{"compound": "InNb3O9", "space_group": "Pmc21", "method": "DFT (r2SCAN)", "average volume per atom [Å³/atom]": 12.8}
{"compound": "Sr3Ge2O7", "space_group": "P2_1/c, No. 14", "method": "r²SCANh", "average volume per atom [Å³/atom]": 16.2}